Computed values

formula  case  theory  remark  result
carbon as an interstitial impurity at the asymmetric 35.4° Σ27 boundary (1 -4 1)∥(-11 -4 5) of bcc molybdenum  site no. 2 of 67 in order of increasing energy from a machine-learning potential, 0.79 solutes per nm²  r²SCAN + Landauer transport  this method missed its lab check on pure metals' clean boundaries; the solute changed the boundary's structure  solute-induced increase in specific grain boundary resistance 0.062 fΩ m²; specific resistance 1.01 fΩ m²; 1 − T̄ for electrons incident from the (1 -4 1) grain (T̄ = mean transmission probability) 55.4 %; 1 − T̄ for electrons incident from the (-11 -4 5) grain (T̄ = mean transmission probability) 54.8 %; ballistic Landauer conductance per unit area 0.5474 ×10¹⁵ S/m²
substrate-free ZrO2 film 6 cation layers thick, cut parallel to the (100) plane of the monoclinic P21/c crystal  surface loading of 2 NH3 for every 28 Å² of each face  one-shot HSE06 on r²SCAN+rVV10 orbitals and geometries  not checked against measurements  surface energy σ (mean of both faces, relative to the crystal and free NH3 at 0 K) 0.58 J/m2; ΔE vs. bulk m-phase (P21/c) and free NH3 at 0 K 166.3 meV per cation; adsorption energy per NH3 relative to the bare film (negative if favorable) -0.907 eV
free pair of neutral hafnium and iridium atoms  lowest-lying state found, rV(r)/(Z_1Z_2) in atomic units  scalar-relativistic r²SCAN  not checked against measurements; lacks spin-orbit coupling, which matters here  screening function at an interatomic distance of 1.1 Å 0.00222; screening function at an interatomic distance of 1.2 Å 0.00144; screening function at an interatomic distance of 1.3 Å 0.000907; screening function at an interatomic distance of 1.4 Å 0.000542; screening function at an interatomic distance of 1.5 Å 0.000292; screening function at an interatomic distance of 1.6 Å 0.000121
a-InGaZnO4 cooled at a rate of 3 × 10¹² K/s  O vacancy (charge +1; the missing O was bonded to 2 In and 1 Ga; nearest metals In at 2.0 Å, Ga at 2.0 Å, In at 2.1 Å, Ga at 3.3 Å and Zn at 3.5 Å)  LAK on r²SCAN geometries  not checked against measurements; a learned potential made the glass; it may ionize in a larger cell; this form is never the stable one in HSE06  In, Ga and H hyperfine-induced ESR width (SD of the full spectrum about its centre) 365.3 mT; residual In, Ga and H hyperfine-induced ESR width without the dominant nucleus (SD of the full spectrum about its centre) 82.4 mT; spin PR (fraction of the ~170-atom supercell) 0.052